Calculated properties

## OH-terminated amorphous SiO₂ (4.1 OH nm⁻²), band of the bend of OH bonded to Si (mixed with the Si-O stretch of OH bonded to Si; motion of the slab's own bonds; one mode per cell) at the reacting site after the step O-H* + SiHCl3 → O-SiHCl2* + HCl, 1.5 nm² cell
PBEsol results
remark: such values missed their lab check in r2SCAN+rVV10; one small patch, and a learned potential made the glass; the product may have lower forms
harmonic wavenumber: 892 cm-1

## β-Si₃N₄(0001) with NH₂ and NH coverages of 6.0 and 6.0 nm⁻², band of the symmetric N-H stretch of NH2 bonded to Si (one mode per cell) at the reacting site before the step N-HfCl3* + N2H4 → N-HfCl2(NHNH2)* + HCl (earlier: HfCl4 binds at N-H and loses Cl as HCl), 1.5 nm² cell
rev-vdW-DF2 results
remark: such values missed their lab check in r2SCAN+rVV10
harmonic wavenumber: 3438 cm-1

## fully passivated Si(100)-2×1 with one NH₂ on each dimer atom along one side of the row and one H on each along the other, band of the twist of CH2 bonded to C and N (mixed with the wag of CH2 bonded to C and N; 3 modes per cell) at the reacting site after the step N-H* + Hf(NEtMe)4 → N-Hf(NEtMe)3* + HNEtMe, 1.2 nm² cell
rev-vdW-DF2 results
remark: the product may have lower forms
harmonic wavenumber (intensity-weighted mean): 1285 cm-1

## pristine Ru(0001), band of the skeletal bend at Ti bonded to three N and three Ru (one mode per cell) at the reacting site after the step Ti(NMe2)4 → Ti(NMe2)3* + NMe2*, 1.0 nm² cell
r²SCAN+rVV10 results
remark: such values missed their lab check in r2SCAN+rVV10; the product may have lower forms
harmonic wavenumber: 324 cm-1
harmonic wavenumber with D in place of H: 298 cm-1

## amorphous Al₂O₃ slab bearing 7.2 F atoms per nm² of surface, band of the antisymmetric Al-F stretch of F bonded to two Al (one mode per cell), 1.1 nm² cell
rev-vdW-DF2 results
remark: such values missed their lab check in r2SCAN+rVV10; one small patch, and a learned potential made the glass; less sure, as it couples to atoms that were held
harmonic wavenumber: 556 cm-1

## OH-terminated amorphous InGaZnO₄ (6.9 OH nm⁻²), band of the Si-Cl stretch of Cl bonded to Si (the lower in wavenumber of 2 such; one mode per cell) at the reacting site after the step O-Si(SiCl3)Cl2* + H2O → O-Si(SiCl3)Cl(OH)* + HCl (earlier: Si2Cl6 binds at O-H and loses Cl as HCl; SiCl3 = trichlorosilyl), 1.2 nm² cell
PBEsol results
remark: such values missed their lab check in r2SCAN+rVV10; one small patch, and a learned potential made the glass; another conformer than in r2SCAN+rVV10; the product may have lower forms
harmonic wavenumber: 443 cm-1

## pristine Mo(110), band of the wag of H bonded to Mo and Si (one mode per cell) at the reacting site after the step SiH3* → SiH2* + H* (earlier: SiH4 dissociates at its bond to H), 1.1 nm² cell
r²SCAN+rVV10 results
remark: such values missed their lab check in r2SCAN+rVV10; the product may have lower forms
harmonic wavenumber: 302 cm-1
harmonic wavenumber with D in place of H: 226 cm-1

## wurtzite GaN (P63mc), Mn on Ga's site next to Si on Ga's site, charge +1, Cs symmetry, local vibrational mode: the 2nd highest of 8
r2SCAN results
remark: may lie within the host's longitudinal optical band
harmonic wavenumber: 781 cm-1
harmonic wavenumber (³⁰Si in place of ²⁸Si at the defect's Si): 775 cm-1